With DFT-r2SCAN, we obtain for HfTi4Sn (P6/mmm) a plasma frequency of 1.62 eV, a rms Fermi velocity of 2.52 ×10⁵ m/s, a resistivity times mean free path of 50.2 ×10⁻¹⁶ Ω m², a lowest plasma frequency of 1.49 eV, a highest plasma frequency of 1.68 eV and a resistivity times mean free path along best axis of 47.7 ×10⁻¹⁶ Ω m². Calculations on YMgRhPd (F-43m, #216) with DFT-r2SCAN yield a plasma frequency of 4.54 eV, a rms Fermi velocity of 5.10 ×10⁵ m/s and a resistivity times mean free path of 13.4 ×10⁻¹⁶ Ω m². Calculations on VCrIr2 (P4/mmm, #123) with DFT-r2SCAN yield a plasma frequency of 3.91 eV, a rms Fermi velocity of 3.61 ×10⁵ m/s, a resistivity times mean free path of 12.9 ×10⁻¹⁶ Ω m², a lowest plasma frequency of 3.77 eV, a highest plasma frequency of 4.19 eV and a resistivity times mean free path along best axis of 12.0 ×10⁻¹⁶ Ω m². With DFT-r2SCAN, we obtain for TiHg2Cd (P4/mmm, #123) a plasma frequency of 5.39 eV, a rms Fermi velocity of 6.50 ×10⁵ m/s, a resistivity times mean free path of 12.5 ×10⁻¹⁶ Ω m², a lowest plasma frequency of 5.17 eV, a highest plasma frequency of 5.81 eV and a resistivity times mean free path along best axis of 10.9 ×10⁻¹⁶ Ω m². Calculations on TiMoB (Cmcm, #63) with DFT-r2SCAN yield a plasma frequency of 5.06 eV, a rms Fermi velocity of 5.03 ×10⁵ m/s, a resistivity times mean free path of 9.98 ×10⁻¹⁶ Ω m², a lowest plasma frequency of 3.07 eV, a highest plasma frequency of 6.18 eV and a resistivity times mean free path along best axis of 6.81 ×10⁻¹⁶ Ω m². Calculations on CaMgZn (P-62m) with DFT-r2SCAN yield a plasma frequency of 4.97 eV, a rms Fermi velocity of 5.64 ×10⁵ m/s, a resistivity times mean free path of 12.6 ×10⁻¹⁶ Ω m², a lowest plasma frequency of 4.66 eV, a highest plasma frequency of 5.54 eV and a resistivity times mean free path along best axis of 10.4 ×10⁻¹⁶ Ω m². With DFT-r2SCAN, we obtain for Y3Rh8Zn (R3m, #160) a plasma frequency of 3.35 eV, a rms Fermi velocity of 3.39 ×10⁵ m/s, a resistivity times mean free path of 16.4 ×10⁻¹⁶ Ω m², a lowest plasma frequency of 3.06 eV, a highest plasma frequency of 3.48 eV and a resistivity times mean free path along best axis of 15.0 ×10⁻¹⁶ Ω m². Calculations on SrBiPtO6 (P312, #149) with DFT-r2SCAN yield a plasma frequency of 1.29 eV, a rms Fermi velocity of 1.49 ×10⁵ m/s, a resistivity times mean free path of 46.5 ×10⁻¹⁶ Ω m², a lowest plasma frequency of 0.88 eV, a highest plasma frequency of 1.46 eV and a resistivity times mean free path along best axis of 38.1 ×10⁻¹⁶ Ω m². With DFT-r2SCAN, we obtain for Sr2AgIn4Ga3 (P-4m2, #115) a plasma frequency of 4.21 eV, a rms Fermi velocity of 7.62 ×10⁵ m/s, a resistivity times mean free path of 22.6 ×10⁻¹⁶ Ω m², a lowest plasma frequency of 2.40 eV, a highest plasma frequency of 4.87 eV and a resistivity times mean free path along best axis of 17.4 ×10⁻¹⁶ Ω m². Calculations on Ti5Mn4In (P4/mmm, #123) with DFT-r2SCAN yield a plasma frequency of 3.16 eV, a rms Fermi velocity of 3.04 ×10⁵ m/s, a resistivity times mean free path of 16.3 ×10⁻¹⁶ Ω m², a lowest plasma frequency of 2.18 eV, a highest plasma frequency of 3.55 eV and a resistivity times mean free path along best axis of 12.7 ×10⁻¹⁶ Ω m². Calculations on Ca2Au4InGe3 (P-4m2, #115) with DFT-r2SCAN yield a plasma frequency of 5.26 eV, a rms Fermi velocity of 7.86 ×10⁵ m/s, a resistivity times mean free path of 14.2 ×10⁻¹⁶ Ω m², a lowest plasma frequency of 5.05 eV, a highest plasma frequency of 5.37 eV and a resistivity times mean free path along best axis of 13.3 ×10⁻¹⁶ Ω m². Calculations on La4GeP2S (P2/m, #10) with r2SCAN+rVV10 yield a plasma frequency of 1.68 eV, a rms Fermi velocity of 4.63 ×10⁵ m/s, a resistivity times mean free path of 83.7 ×10⁻¹⁶ Ω m², a lowest plasma frequency of 1.38 eV, a highest plasma frequency of 1.91 eV and a resistivity times mean free path along best axis of 63.3 ×10⁻¹⁶ Ω m².